Task: estimate the r²SCAN result for CuHoSb2 (P4/nmm, No. 129).
Answer: formation enthalpy -0.67 eV atom⁻¹